First-principles data

DFT (PBEsol) predicts that rhombohedral Ti3FeTe6 in R-3, no. 148 has a lowest zone-center optical phonon frequency (negative if imaginary) of 98.82 cm-1.

PET-OMat-S (machine-learned potential) predicts that Sr4AuCu3 in Pmm2 has a lowest zone-center optical phonon frequency (negative if imaginary) of 41.98 cm-1.

DFT (PBEsol) predicts that trigonal ZnS in P3m1, no. 156 (at 2 GPa) has a lowest zone-center optical phonon frequency (negative if imaginary) of 12.81 cm-1.

DFT (PBEsol) gives CoAl8 in I4/mmm a lowest zone-center optical phonon frequency (negative if imaginary) of 115.5 cm-1.

rev-vdW-DF2 gives hexagonal SnSSe in P6_3mc, no. 186 a lowest zone-center optical phonon frequency (negative if imaginary) of 23.27 cm-1.

SevenNet-l3i5 (machine-learned potential) gives Au3Ni4In2 in C2/m a lowest zone-center optical phonon frequency (negative if imaginary) of 50.33 cm-1.

N12 gives MgCu2SiS4 in I-42m a lowest zone-center optical phonon frequency (negative if imaginary) of 93.54 cm-1, a one-third of the trace of the high-frequency dielectric tensor of 5.915, a static refractive index n(0) averaged over directions of 2.432 and a ne − no of 0.090.

SevenNet-0 (machine-learned potential) predicts that hexagonal ScCo2C in P6_222, no. 180 has a lowest zone-center optical phonon frequency (negative if imaginary) of 31.46 cm-1.

DFT (PBEsol) gives UIn in P4/mmm a lowest zone-center optical phonon frequency (negative if imaginary) of 89.85 cm-1.

WC predicts that cubic Ni3CuO in Pm-3m, no. 221 has a lowest zone-center optical phonon frequency (negative if imaginary) of 138.2 cm-1.

SevenNet-0+D3(BJ) (machine-learned potential) predicts that triclinic PdS2Br6 in P-1, no. 2 has a lowest zone-center optical phonon frequency (negative if imaginary) of 28.08 cm-1.

MACE-MPA-0 (machine-learned potential) predicts that tetragonal Ti5Mo4Al in P4/mmm, no. 123 has a lowest zone-center optical phonon frequency (negative if imaginary) of 21.71 cm-1.